{"formula": "Al₂MgN₄Si", "sg": "Pmn2₁, no. 31", "case": "neutral N vacancy, N-rich", "xc": "r2SCAN", "defect formation enthalpy ΔH_f [eV]": 6.0}
{"formula": "Cu₃Hf₅In₃Pb₂Pt₂", "sg": "Cm, no. 8", "xc": "r²SCAN+rVV10", "mean atomic volume [Å³ per atom]": 20}